{"formula": "MnPd2Au3Ni6", "sg": "Pmm2", "xc": "GGA-PBEsol", "remark": "doubtful", "density of states within about 0.4 eV of the Fermi level [states/eV per atom]": 1.434, "spin polarisation near the Fermi level [%]": -36.50, "largest spin moment on one atom [μB]": 3.332, "energy of mixing from MnPd5Ni6 and MnAu5Ni6 in the Pmm2 structure [meV/atom]": -7.234}
{"formula": "Al3As5Ga5P3", "sg": "P3m1, trigonal", "case": "neutral antisite Al on the P sublattice (site 2 of 3), supercell of 48 atoms", "xc": "r²SCAN", "mean outward shift of the defect site's first shell of neighbours [Å]": 0.171, "largest shift of a host atom [Å]": 0.205}
{"formula": "CaMo2O10Pb3", "sg": "Pmm2, orthorhombic", "xc": "rev-vdW-DF2", "volume [Å³ per atom]": 18.1}
{"formula": "Au3InSc4(11-20) surface", "sg": "R-3m, rhombohedral", "case": "4.8 Å thick film", "xc": "r2SCAN+SOC", "density of states within about 0.2 eV of the Fermi level [states/eV per atom]": 0.928}
{"formula": "Au2GaLa2(100) surface", "sg": "P4/mbm, tetragonal", "case": "7.9 Å thick film", "xc": "GGA-PBEsol", "work function [eV]": 3.22}
{"formula": "CuZnAs", "sg": "P63mc", "case": "(11-20) surface, 4.1 Å film", "xc": "HSE", "remark": "doubtful: it includes the strain energy of another functional's geometry", "surface energy [J/m²]": 0.47}
{"formula": "AgPdSc", "sg": "I4mm, tetragonal", "xc": "r²SCAN", "energy of formation [eV per atom]": -0.60}
{"formula": "CaAuBi2", "sg": "P4/nmm", "xc": "PET-MAD-S 1.6 (machine-learned potential)", "energy of formation [eV per atom]": -0.52}
{"formula": "Cr2O4Ti", "sg": "C2/c, monoclinic", "case": "Ga substitutional on Ti, 1 in every 4 substituted", "xc": "r²SCAN", "remark": "doubtful", "net spin moment of the cell [μB]": 0.000, "largest spin moment on one atom [μB]": 3.099}
{"formula": "AgAl3Ti2", "sg": "Amm2, orthorhombic", "case": "neutral antisite Ag on the Al sublattice (site 2 of 3), supercell size: 36 atoms, reference: pure elements", "xc": "r²SCAN", "defect formation energy [eV]": 0.80}
{"formula": "CuLaS2(11-20) surface", "sg": "P3m1, trigonal", "case": "6.1 Å thick film", "xc": "HSE12", "remark": "doubtful: it includes the strain energy of another functional's geometry", "surface energy [J/m²]": 0.56}
{"formula": "AuNb2Ta3", "sg": "Cmmm, orthorhombic", "xc": "HSEsol", "volume [Å³ per atom]": 17.3}
{"formula": "Y2ScZn", "sg": "P4mm", "case": "(110) surface, 12.1 Å film", "xc": "PET-OMAD-S (machine-learned potential)", "surface energy [J/m²]": 0.95}
{"formula": "beta-Cl3Tc", "case": "nanosheet, N = 3 layers", "xc": "LDA", "work function [eV]": 5.45}
{"formula": "Ba6Ni5O15", "sg": "R32, rhombohedral", "case": "Pt substitutional on Ni (site 2 of 3), 1 in every 5 substituted", "xc": "r²SCAN", "lattice constant a [Å]": 9.950, "lattice constant c [Å]": 13.02, "mean distance from the doped site to its 6 nearest neighbours [Å]": 2.027, "change in volume per atom [%]": 2.624}
{"formula": "InPtZr(110) surface", "sg": "F-43m, cubic", "case": "9.0 Å thick film", "xc": "SG4", "density of states within about 0.2 eV of the Fermi level [states/eV per atom]": 1.144}
{"formula": "Al6Ga2Ru", "sg": "P31m, trigonal", "case": "neutral vacant Al site (13-fold site), supercell of 27 atoms", "xc": "r²SCAN", "density of states within about 0.4 eV of the Fermi level [states/eV per atom]": 0.292}
{"formula": "NiSiTi", "sg": "P-62m, hexagonal", "case": "Ga substitutional on Si (next to 3 Ni and 6 Ti), 1 in every 9 substituted", "xc": "HSE12s", "density of states within about 0.4 eV of the Fermi level [states/eV per atom]": 0.408}
{"formula": "Mo5NbTa4(101) surface", "sg": "P4/mmm, tetragonal", "case": "9.4 Å thick film", "xc": "HSE", "density of states within about 0.2 eV of the Fermi level [states/eV per atom]": 0.670}
{"formula": "Ga2In3P4Sb(010) surface", "sg": "Cm, monoclinic", "case": "8.2 Å thick film", "xc": "r2SCAN+D3(BJ)-ATM", "ionization potential [eV]": 5.36}
{"formula": "Cl6CrNaTl2", "sg": "P-3m1, trigonal", "xc": "r²SCAN", "remark": "doubtful", "hole mass (harmonic mean over directions) [m_e]": 2.506}
{"formula": "AgPd4Sc3", "sg": "R-3m, rhombohedral", "case": "Mg substitutional on Sc (8-fold site), 1 in every 12 substituted", "xc": "GGA-PBEsol", "density of states within about 0.4 eV of the Fermi level [states/eV per atom]": 0.591}
{"formula": "Al2C2Ti3W(11-20) surface", "sg": "P3m1, trigonal", "case": "7.5 Å thick film", "xc": "r²SCAN", "mean distance to the nearest neighbour [Å]": 2.216, "distance between the film's outermost nuclei [Å]": 6.135, "shortest distance between two atoms [Å]": 1.993}
{"formula": "GeHf2N", "sg": "P63/mmc, hexagonal", "xc": "OFR2", "density of states within about 0.2 eV of the Fermi level [states/eV per atom]": 0.352}